Simulation summary

We ran r2SCAN+rVV10 on the reaction Ru(chd)(CO)3 → C9H7O3Ru* + H* (by C-H scission; Ru(chd)(CO)3 = tricarbonyl(1,3-cyclohexadiene)ruthenium) at a full inhibitor layer of acetic acid (bound by AcOH → C2H3O2* + ½ H2; 7.6 per nm²), less one molecule per cell, on clean (0001) surface of ruthenium (1.57 nm² cell) (remark: not checked against measurements) and found that its ΔE_TS (vs. separated reactants) is 1.28 eV, its surface reaction barrier starting from the adsorbed state is 1.81 eV and its inhibitor-induced shift in transition-state energy (inhibited minus uninhibited surface, each at its best site) is 4.27 eV.